DFT results

formula	symmetry	case	theory	remark	Voronoi atomic spin population ρ [electrons]
4H-SiC	P63mc	vanadium (V, which isn't a vacancy) on Si's site next to interstitial F, 4H polytype, charge -2, spin 1, on the hexagonal site of Si, about Cs symmetry, nucleus: V with 1 F at 1.92 Å and 4 C at 2.03 to 2.09 Å, part of the defect and with the most spin	DD-PBE0 on HSE06 geometries	-	1.817
hafnium(IV) oxide	Pca2<sub>1</sub>, No. 29	F replacing O adjacent to La replacing Hf, charge +1, spin 1/2, on the O site with 3 Hf at a mean 2.10 Å, about C1 symmetry, nucleus: F with 2 Hf at 2.11 to 2.18 Å and 1 La at 2.46 Å, part of the defect, 3.41 Å from the atom with the most spin	PBEsol on HSE06 geometries	a lower, rearranged state exists; the electron may be partly the host's own	0.000